Relaxed structures from a DFT study of interstitial Ni at the Ga core of the Lomer edge dislocation in GaAs (F-43m)

They can include metastable forms and reference structures, such as a clean host or a free molecule. Learned potentials proposed many of the starting structures, and made any amorphous part.

The defect in the dipole's cell (As280Ga280Ni), relaxed in r2SCAN:
561
Lattice="19.9079 -20.1493 -2.0116 19.9108 20.1493 1.9971 0 0 16.0337" pbc="T T T"
Ga 19.96 -18.011 -0.008
As 22.051 -16.558 -0.013
As 18.08 -16.519 -0.005
Ga 24.438 -12.285 0.001
Ga 20.442 -12.249 -0.006
Ga 16.546 -12.139 -0.006
Ga 12.633 -11.976 -0.006
As 26.517 -10.886 -0.004
As 18.533 -10.752 -0.005
As 22.457 -10.814 -0.004
As 10.617 -10.672 -0.006
As 14.638 -10.674 -0.006
Ga 8.629 -6.672 -0.006
Ga 12.588 -6.663 -0.003
Ga 16.49 -6.556 -0.004
Ga 20.364 -6.473 -0.006
Ga 24.376 -6.469 -0.006
Ga 28.466 -6.378 -0.008
Ga 32.578 -6.379 -0.012
As 10.604 -5.349 -0.001
As 6.72 -5.226 -0.008
As 14.495 -5.214 -0.003
As 18.351 -5.034 -0.006
As 22.316 -5.027 -0.006
As 26.355 -4.975 -0.008
As 34.688 -4.979 -0.014
As 30.522 -4.855 -0.01
Ga 9.389 -1.223 -0.014
Ga 11.825 -1.228 -0.001
Ga 1.508 -0.767 -0.032
Ga 5.551 -0.807 0.018
Ga 15.676 -0.818 -0.009
Ga 19.692 -0.742 -0.008
Ga 23.729 -0.699 -0.008
Ga 37.314 -0.704 -0.014
Ga 27.82 -0.621 -0.01
Ga 33.23 -0.622 -0.013
As 19.546 -19.42 1.995
Ga 18.3 -15.096 1.996
Ga 22.28 -15.143 2.003
As 20.342 -13.678 1.996
As 24.37 -13.742 2.001
As 16.483 -13.519 1.997
Ga 18.527 -9.356 1.998
Ga 22.454 -9.366 1.999
Ga 26.502 -9.394 1.999
Ga 10.614 -9.329 1.998
Ga 14.623 -9.327 1.998
As 8.604 -8.016 1.998
As 12.619 -8.009 1.999
As 16.575 -7.928 1.998
As 20.469 -7.898 1.998
As 24.464 -7.929 1.998
As 28.512 -7.875 1.997
Ga 10.585 -4.009 2.002
Ga 6.821 -3.869 2.001
Ga 14.368 -3.85 2.001
Ga 18.151 -3.62 1.997
Ga 22.126 -3.595 1.997
Ga 26.218 -3.52 1.996
Ga 34.818 -3.525 1.991
Ga 30.52 -3.362 1.994
As 8.752 -2.493 1.991
As 12.416 -2.499 2.007
As 5.039 -2.279 1.962
As 16.1 -2.208 1.998
As 20.044 -2.148 1.997
As 24.056 -2.119 1.996
As 36.975 -2.124 1.989
As 28.221 -2.024 1.995
As 32.82 -2.025 1.991
Ga 13.1 1.931 1.992
Ga 3.969 2.018 1.959
Ga 8.42 2.002 1.972
Ga 17.199 2.1 1.996
Ga 21.201 2.144 1.996
Ga 25.135 2.203 1.995
Ga 35.926 2.204 1.99
Ga 28.798 2.681 1.993
Ga 32.264 2.681 1.992
As 10.755 3.178 1.974
As 15.031 3.478 1.997
As 19.114 3.584 1.996
As 23.077 3.634 1.995
As 26.775 3.931 1.993
As 34.286 3.933 1.991
As 30.531 4.277 1.992
Ga 8.612 7.718 2.008
Ga 12.647 7.731 1.998
Ga 16.716 7.865 1.996
Ga 20.707 7.896 1.994
Ga 24.601 8.005 1.992
Ga 28.515 8.17 1.992
As 10.623 9.247 2.003
As 14.64 9.271 1.997
As 18.693 9.333 1.994
As 22.614 9.391 1.991
As 26.507 9.469 1.991
Ga 20.754 13.647 1.98
Ga 24.644 13.573 1.985
Ga 16.753 13.669 1.992
As 18.808 15.102 1.983
As 22.764 15.071 1.96
As 6.361 3.4 2.099
Ni 5.662 1.271 3.436
Ga 19.97 -18.007 3.997
As 22.063 -16.555 4.013
As 18.086 -16.518 3.996
Ga 24.44 -12.283 4.005
Ga 20.444 -12.249 4
Ga 16.547 -12.139 4.001
Ga 12.633 -11.976 4.002
As 26.519 -10.882 4.005
As 18.534 -10.753 4.001
As 22.458 -10.813 4.002
As 10.617 -10.672 4.002
As 14.639 -10.675 4.001
Ga 8.628 -6.675 4.003
Ga 12.587 -6.663 4.001
Ga 16.49 -6.557 4.002
Ga 20.363 -6.473 4.002
Ga 24.375 -6.469 4.002
Ga 28.466 -6.379 4.001
Ga 32.577 -6.38 3.999
As 10.601 -5.351 4.001
As 6.716 -5.23 4.002
As 14.495 -5.216 4.002
As 18.349 -5.033 4.001
As 22.315 -5.027 4.001
As 26.354 -4.975 4
As 34.687 -4.979 3.996
As 30.522 -4.855 3.999
Ga 9.332 -1.215 3.995
Ga 11.788 -1.208 3.999
Ga 5.249 -0.952 3.996
Ga 1.433 -0.873 3.99
Ga 15.666 -0.814 4.001
Ga 19.689 -0.742 4.001
Ga 23.727 -0.7 4
Ga 37.309 -0.703 3.995
Ga 27.819 -0.621 3.999
Ga 33.227 -0.623 3.996
As 13.473 0.537 3.999
As 7.871 0.725 3.963
As 17.553 0.694 4
As 21.587 0.742 4
As 25.624 0.814 4
As 35.422 0.817 3.994
As 29.285 1.343 3.997
As 31.771 1.344 3.996
Ga 10.667 4.665 4.01
Ga 6.45 4.925 4.032
Ga 14.851 4.915 4.003
Ga 18.895 5.007 4
Ga 22.858 5.05 3.999
Ga 26.686 5.304 3.997
Ga 34.379 5.307 3.995
Ga 30.532 5.577 3.996
As 8.618 6.232 4.023
As 12.683 6.237 4.007
As 16.81 6.416 4.002
As 20.822 6.475 3.999
As 24.671 6.628 3.997
As 28.522 6.836 3.996
As 32.541 6.838 3.995
Ga 10.619 10.75 4.008
Ga 14.643 10.756 4.003
Ga 18.685 10.774 3.999
Ga 22.611 10.783 3.995
Ga 26.516 10.814 3.996
As 16.676 12.215 4
As 20.666 12.239 3.995
As 24.562 12.211 3.993
As 12.631 12.275 4.005
Ga 18.974 16.522 3.989
Ga 22.933 16.454 3.962
As 21.054 17.946 3.953
As 3.428 0.745 4.061
As 19.555 -19.403 6.003
Ga 18.296 -15.096 6.002
Ga 22.261 -15.127 6.012
As 20.328 -13.666 6.008
As 24.351 -13.726 6.016
As 16.48 -13.519 6.004
Ga 18.528 -9.357 6.005
Ga 22.454 -9.366 6.007
Ga 26.501 -9.393 6.009
Ga 30.528 -9.397 6.01
Ga 10.615 -9.329 6.006
Ga 14.623 -9.327 6.004
As 8.604 -8.016 6.007
As 12.619 -8.009 6.004
As 16.575 -7.928 6.005
As 20.469 -7.898 6.006
As 24.463 -7.929 6.007
As 28.511 -7.874 6.007
Ga 10.589 -4.007 5.998
Ga 6.829 -3.864 5.999
Ga 14.369 -3.849 6.001
Ga 18.152 -3.621 6.005
Ga 22.126 -3.596 6.005
Ga 26.218 -3.52 6.004
Ga 34.821 -3.525 6.001
Ga 30.521 -3.362 6.003
As 8.758 -2.488 6.005
As 12.419 -2.496 5.995
As 5.07 -2.248 6.043
As 16.101 -2.208 6.004
As 20.044 -2.148 6.005
As 24.056 -2.119 6.005
As 36.979 -2.124 5.999
As 28.221 -2.024 6.003
As 32.822 -2.025 6.001
Ga 13.07 1.922 6.008
Ga 8.283 1.989 6.011
Ga 4.081 2.109 6.031
Ga 17.188 2.099 6.005
Ga 21.197 2.144 6.004
Ga 25.134 2.203 6.004
Ga 35.93 2.205 5.997
Ga 28.798 2.681 6.001
Ga 32.266 2.681 6
As 10.676 3.157 6.028
As 6.275 3.482 6.033
As 15.01 3.474 6.008
As 19.106 3.583 6.005
As 23.074 3.634 6.004
As 26.775 3.93 6.001
As 34.289 3.933 5.999
As 30.532 4.277 6
Ga 8.618 7.731 6.024
Ga 12.648 7.733 6.014
Ga 16.716 7.865 6.007
Ga 20.707 7.896 6.004
Ga 24.6 8.005 6.001
Ga 28.515 8.17 6
As 10.629 9.254 6.018
As 14.64 9.272 6.01
As 18.692 9.333 6.005
As 22.613 9.392 6.001
As 26.506 9.468 6
Ga 24.635 13.577 5.999
Ga 16.754 13.671 6.006
Ga 20.759 13.655 6.003
As 18.809 15.105 6.003
As 22.766 15.091 6
Ga 19.954 -18 8.009
As 22.046 -16.56 8.01
As 18.075 -16.511 8.008
Ga 24.432 -12.277 8.019
Ga 20.437 -12.243 8.012
Ga 16.544 -12.139 8.009
Ga 12.632 -11.976 8.01
As 26.513 -10.881 8.016
As 22.452 -10.809 8.014
As 10.616 -10.672 8.011
As 14.637 -10.674 8.009
As 18.529 -10.748 8.011
Ga 8.63 -6.67 8.009
Ga 12.589 -6.663 8.005
Ga 16.49 -6.556 8.008
Ga 20.364 -6.475 8.011
Ga 24.375 -6.469 8.011
Ga 28.466 -6.378 8.011
Ga 32.579 -6.378 8.009
As 10.605 -5.347 8.002
As 6.721 -5.221 8.008
As 14.495 -5.214 8.006
As 18.351 -5.035 8.009
As 22.316 -5.027 8.01
As 26.354 -4.975 8.009
As 34.689 -4.978 8.006
As 30.522 -4.854 8.008
Ga 9.393 -1.223 8.013
Ga 11.828 -1.231 8.007
Ga 5.562 -0.803 8.013
Ga 15.675 -0.818 8.01
Ga 1.537 -0.742 8.013
Ga 19.691 -0.743 8.01
Ga 23.728 -0.7 8.009
Ga 37.323 -0.702 8
Ga 27.82 -0.621 8.007
Ga 33.233 -0.622 8.004
As 13.481 0.534 8.011
As 7.762 0.557 7.987
As 3.68 0.7 8.021
As 17.555 0.695 8.009
As 21.587 0.743 8.008
As 25.625 0.815 8.008
As 35.432 0.818 8.001
As 29.286 1.342 8.005
As 31.774 1.344 8.004
Ga 10.644 4.663 8.031
Ga 6.407 4.923 8.036
Ga 14.84 4.913 8.014
Ga 18.89 5.006 8.009
Ga 22.855 5.05 8.008
Ga 26.684 5.304 8.005
Ga 34.376 5.307 8.003
Ga 30.531 5.577 8.004
As 8.592 6.224 8.028
As 12.67 6.233 8.021
As 16.802 6.413 8.011
As 20.818 6.474 8.008
As 24.669 6.628 8.005
As 28.52 6.835 8.004
As 32.539 6.838 8.003
Ga 14.643 10.757 8.015
Ga 18.685 10.775 8.011
Ga 22.611 10.783 8.006
Ga 26.516 10.813 8.005
As 16.676 12.216 8.012
As 20.666 12.239 8.009
As 24.562 12.211 8.005
As 12.631 12.276 8.017
Ga 18.981 16.524 8.016
Ga 22.947 16.482 8.021
As 21.057 17.957 8.034
As 19.554 -19.405 10.011
Ga 18.291 -15.093 10.013
Ga 22.256 -15.138 10.016
As 20.327 -13.669 10.015
As 24.346 -13.735 10.022
As 16.476 -13.515 10.015
Ga 18.525 -9.354 10.015
Ga 22.453 -9.367 10.02
Ga 26.5 -9.394 10.02
Ga 30.523 -9.402 10.018
Ga 10.616 -9.327 10.014
Ga 14.623 -9.326 10.012
As 8.606 -8.013 10.014
As 12.62 -8.007 10.011
As 16.573 -7.925 10.013
As 20.469 -7.898 10.016
As 24.463 -7.929 10.017
As 28.51 -7.874 10.016
Ga 10.612 -4.022 10.012
Ga 6.845 -3.862 10.013
Ga 14.383 -3.857 10.014
Ga 18.158 -3.623 10.014
Ga 22.129 -3.596 10.014
Ga 26.22 -3.52 10.013
Ga 34.829 -3.521 10.009
Ga 30.524 -3.361 10.011
As 8.787 -2.505 10.012
As 12.436 -2.505 10.013
As 5.124 -2.21 10.012
As 16.109 -2.21 10.014
As 20.048 -2.148 10.014
As 24.058 -2.118 10.013
As 36.991 -2.119 10.006
As 28.223 -2.024 10.012
As 32.828 -2.024 10.009
Ga 8.181 1.913 10.011
Ga 13.049 1.915 10.015
Ga 4.058 2.105 10.023
Ga 17.181 2.098 10.013
Ga 21.194 2.144 10.012
Ga 25.132 2.203 10.012
Ga 35.926 2.207 10.006
Ga 28.797 2.68 10.009
Ga 32.264 2.681 10.008
As 10.622 3.115 10.018
As 6.242 3.475 10.037
As 14.995 3.468 10.015
As 19.1 3.582 10.013
As 23.071 3.634 10.012
As 26.773 3.93 10.009
As 34.285 3.934 10.008
As 30.53 4.277 10.008
Ga 8.603 7.722 10.032
Ga 12.641 7.729 10.024
Ga 16.713 7.864 10.016
Ga 20.705 7.895 10.012
Ga 24.6 8.004 10.01
Ga 28.514 8.17 10.008
As 10.619 9.247 10.026
As 14.636 9.27 10.019
As 18.691 9.332 10.015
As 22.613 9.391 10.01
As 26.506 9.468 10.009
Ga 24.645 13.578 10.01
Ga 16.756 13.672 10.018
Ga 20.763 13.657 10.017
As 18.812 15.105 10.021
As 22.774 15.087 10.024
Ga 19.948 -18.003 12.016
As 22.04 -16.563 12.018
As 18.072 -16.511 12.017
Ga 24.438 -12.29 12.031
Ga 20.438 -12.245 12.019
Ga 16.544 -12.137 12.02
Ga 12.632 -11.975 12.019
As 26.514 -10.886 12.024
As 22.456 -10.816 12.024
As 10.617 -10.67 12.018
As 14.637 -10.672 12.019
As 18.53 -10.749 12.019
Ga 8.634 -6.672 12.019
Ga 12.595 -6.668 12.018
Ga 16.494 -6.559 12.02
Ga 20.365 -6.474 12.02
Ga 24.377 -6.469 12.02
Ga 28.467 -6.378 12.018
Ga 32.581 -6.378 12.014
As 10.613 -5.354 12.018
As 6.726 -5.223 12.018
As 14.5 -5.218 12.019
As 18.353 -5.035 12.019
As 22.317 -5.027 12.019
As 26.356 -4.975 12.018
As 34.693 -4.977 12.012
As 30.524 -4.854 12.016
Ga 9.395 -1.234 12.018
Ga 11.831 -1.233 12.02
Ga 5.554 -0.823 12.023
Ga 15.676 -0.819 12.018
Ga 1.537 -0.745 12.015
Ga 19.692 -0.743 12.018
Ga 23.728 -0.7 12.017
Ga 37.323 -0.699 12.01
Ga 27.82 -0.621 12.015
Ga 33.233 -0.621 12.012
As 7.748 0.533 12.018
As 13.481 0.534 12.019
As 3.674 0.69 12.014
As 17.555 0.695 12.017
As 21.587 0.743 12.017
As 25.624 0.815 12.017
As 35.43 0.818 12.01
As 29.285 1.342 12.014
As 31.773 1.344 12.013
Ga 10.621 4.635 12.024
Ga 6.401 4.911 12.046
Ga 14.832 4.91 12.019
Ga 18.887 5.005 12.017
Ga 22.854 5.049 12.016
Ga 26.684 5.303 12.013
Ga 34.374 5.308 12.012
Ga 30.53 5.577 12.012
As 8.582 6.212 12.035
As 12.655 6.218 12.022
As 16.797 6.409 12.017
As 20.817 6.472 12.015
As 24.669 6.626 12.013
As 28.52 6.835 12.012
As 32.538 6.839 12.012
Ga 14.644 10.759 12.02
Ga 18.687 10.775 12.019
Ga 22.615 10.784 12.014
Ga 26.52 10.813 12.013
As 16.678 12.216 12.02
As 20.67 12.239 12.019
As 24.567 12.21 12.013
As 12.629 12.274 12.024
Ga 19.009 16.55 12.015
Ga 22.984 16.524 12.011
As 21.093 17.997 12.009
As 19.544 -19.408 14.02
Ga 18.293 -15.097 14.024
Ga 22.26 -15.135 14.021
As 24.357 -13.75 14.038
As 20.327 -13.671 14.022
As 16.478 -13.518 14.024
Ga 18.527 -9.356 14.025
Ga 22.454 -9.367 14.026
Ga 26.501 -9.395 14.026
Ga 10.616 -9.328 14.023
Ga 14.623 -9.326 14.024
As 8.606 -8.015 14.023
As 12.62 -8.007 14.025
As 16.575 -7.927 14.025
As 20.47 -7.898 14.024
As 24.464 -7.929 14.024
As 28.512 -7.875 14.022
Ga 10.612 -4.022 14.024
Ga 6.842 -3.862 14.022
Ga 14.382 -3.856 14.024
Ga 18.158 -3.622 14.022
Ga 22.129 -3.596 14.022
Ga 26.22 -3.52 14.021
Ga 34.827 -3.522 14.016
Ga 30.524 -3.361 14.019
As 8.786 -2.507 14.021
As 12.436 -2.504 14.027
As 5.124 -2.208 14.036
As 16.11 -2.211 14.022
As 20.048 -2.148 14.022
As 24.058 -2.118 14.021
As 36.988 -2.121 14.013
As 28.223 -2.024 14.02
As 32.826 -2.024 14.017
Ga 8.181 1.901 14.032
Ga 13.051 1.915 14.024
Ga 4.043 2.094 14.012
Ga 17.183 2.098 14.022
Ga 21.195 2.143 14.021
Ga 25.132 2.203 14.021
Ga 35.923 2.206 14.015
Ga 28.796 2.68 14.018
Ga 32.262 2.681 14.017
As 10.625 3.115 14.028
As 6.234 3.455 14.047
As 14.997 3.468 14.022
As 19.101 3.582 14.021
As 23.072 3.634 14.02
As 26.773 3.93 14.018
As 34.284 3.934 14.016
As 30.529 4.277 14.017
Ga 8.597 7.708 14.045
Ga 12.645 7.733 14.017
Ga 16.713 7.862 14.019
Ga 20.707 7.894 14.019
Ga 24.602 8.003 14.017
Ga 28.517 8.169 14.017
As 10.615 9.24 14.032
As 14.638 9.271 14.019
As 18.69 9.328 14.018
As 22.614 9.389 14.016
As 26.509 9.466 14.016
Ga 24.647 13.582 14.014
Ga 16.762 13.676 14.02
Ga 20.775 13.671 14.017
As 18.821 15.114 14.014
As 22.79 15.109 14.014
As 13.486 0.532 16.027
As 3.634 0.657 15.985
As 17.558 0.694 16.025
As 21.589 0.743 16.025
As 25.625 0.815 16.025
As 35.426 0.817 16.019
As 29.285 1.343 16.022
As 31.772 1.344 16.021
Ga 10.664 4.673 16.009
Ga 14.847 4.914 16.023
Ga 18.893 5.006 16.025
Ga 22.857 5.05 16.024
Ga 26.685 5.304 16.022
Ga 34.375 5.307 16.02
Ga 30.531 5.577 16.021
As 12.681 6.241 16.018
As 16.807 6.414 16.024
As 20.821 6.473 16.024
As 24.671 6.627 16.022
As 28.521 6.836 16.021
As 32.539 6.839 16.02
Ga 10.619 10.748 16.032
Ga 14.642 10.756 16.025
Ga 18.684 10.772 16.019
Ga 22.614 10.782 16.019
Ga 26.52 10.812 16.019
As 16.676 12.214 16.021
As 20.666 12.233 16.011
As 24.567 12.208 16.015
As 12.63 12.274 16.029
Ga 19 16.54 16.017
Ga 22.984 16.523 16.018
As 21.08 17.981 16.003
As 7.767 0.563 16.061
Ga 6.391 4.859 16.083
As 8.582 6.194 16.051
